We ran rSCAN on rhombohedral Hf4TiC2N3 (space group R3m) (+0.75% strain applied along the [0001] axis) and found that its mean density of states in a window of roughly ±0.2 eV centred on EF is 0.248 states/eV per atom. When monoclinic Hf2ZrTiSi4 (space group Pm) is calculated with DFT-LDA, the mean density of states in a window of roughly ±0.2 eV centred on EF is 0.278 states/eV per atom. When orthorhombic TiMoVN3 (space group Imm2) (under 3 GPa) is calculated with DFT-LDA, the mean density of states in a window of roughly ±0.2 eV centred on EF is 0.623 states/eV per atom. We ran GGA-PBE on monoclinic TiTaMo4 (space group P2/m) (+0.75% (001) biaxial strain) and found that its mean density of states in a window of roughly ±0.2 eV centred on EF is 0.802 states/eV per atom, its strain energy per atom is 1.616 meV per atom and its mean in-plane stress σ∥ (positive = tensile) is 2.327 GPa. We ran r²SCAN on rhombohedral Si2CGe (space group R3m) and found that its mean density of states in a window of roughly ±0.2 eV centred on EF is 0.097 states/eV per atom. When TaSiC2 (space group P63mc) (-0.75% uniaxial strain along [1-100]) is calculated with GGA-PBEsol, the mean density of states in a window of roughly ±0.2 eV centred on EF is 0.360 states/eV per atom, the strain energy per atom is 0.736 meV per atom and the longitudinal stress in uniaxial tension (+) or compression (−) is -2.522 GPa. When tetragonal Ta3Si5 (space group P4/mmm) (under 10 GPa) is calculated with r²SCAN, the mean density of states in a window of roughly ±0.2 eV centred on EF is 0.709 states/eV per atom. When tetragonal MnFeNi6 (space group P4/mmm) (-3.6% (001) biaxial strain) is calculated with GGA-PBE, the mean density of states in a window of roughly ±0.2 eV centred on EF is 0.684 states/eV per atom, the spin polarisation near the Fermi level is -40.67 % and the maximum local spin moment is 3.337 μ_B.